DFT results

formula  space group  system  method  remark  result
gas-phase dissociative electron attachment e⁻ + furan → C4H3O⁻ (SMILES [c]1ccoc1) + H  -  -  B2GP-PLYP-D3(BJ)//ωB97X-D3(BJ)  not checked against measurements  thermochemical threshold energy at 0 K 3.49 eV
(33-61) twin interface in MoP (WC type)  -  -  r²SCAN  not checked against measurements  work of separation to the crystal's plain, relaxed faces 3.09 J/m²; work of cleaving the perfect crystal on the boundary's planes 5.07 J/m²
reaction Ni(dmap)* → Ni* + dmap* on Al/Ni-terminated NiAl(110)  -  dmap: 1-dimethylamino-2-propoxide  harmonic transition-state theory on r2SCAN+rVV10//rev-vdW-DF2  the same calculation in rev-vdW-DF2 missed its lab check on barriers  log10 of the forward rate constant in s⁻¹ (200 °C) 3.7; log10 of the forward rate constant in s⁻¹ (300 °C) 5.4; log10 of the forward rate constant in s⁻¹ (400 °C) 6.6; log10 of the backward rate constant in s⁻¹ (300 °C, per site at unit coverages) 11.0
Al(CH3)Cl2* on Al-terminated Al3Ta(110)  -  -  r2SCAN+rVV10//rev-vdW-DF2  the same calculation in rev-vdW-DF2 missed its lab check on binding energies  harmonic free energy of adsorption at 10 Pa (200 °C) -0.84 eV; harmonic free energy of adsorption at 10 Pa (300 °C) -0.57 eV; harmonic free energy of adsorption at 10 Pa (400 °C) -0.31 eV
β-Ga2O3  C2/m  Mg on Ga's site, charge +1, spin 1, on the Ga site with 6 O at a mean 2.00 Å, about C1 symmetry, nucleus: Ga with 4 O at 1.81 to 1.90 Å, 4.58 Å from the atom with the most spin  r2SCAN on HSE06 geometries  -  quadrupole coupling eQVzz/h of ⁶⁹Ga 28.6 MHz; net spin on the atom (in its Voronoi cell) -0.005 electrons
one Ne atom on free-standing pristine monolayer 1H-MoSe2  -  in its well within the opening  r2SCAN+rVV10  -  distance from the sheet's mid-plane 0.00 Å; Bader charge of Ne -0.12 e; shortest distance from the guest Ne to the sheet's Mo 2.18 Å; widening of the opening (mean in-plane move of the nearest atoms away from the guest) 0.27 Å; largest displacement of an atom of the sheet 0.27 Å; net spin moment 0.00 μB
CH2N* dissociation into CH2* and N* on the Si-terminated C49-TiSi2(021) surface (a < c < b)  -  -  RPBE//rev-vdW-DF2  -  activation barrier from the adsorbed reactant 0.87 eV
quartz (silicon dioxide)  P3221  substitutional N impurity at the O site complexed with a substitutional Al impurity at the Si site, charge 0, C1 symmetry, atom: the defect's Al, with 3 O and 1 N as neighbours  r²SCAN  -  single-atom (Einstein) wavenumber (stiffest axis, with all other atoms held) 633 cm-1; single-atom (Einstein) wavenumber (middle axis, with all other atoms held) 598 cm-1; single-atom (Einstein) wavenumber (softest axis, with all other atoms held) 401 cm-1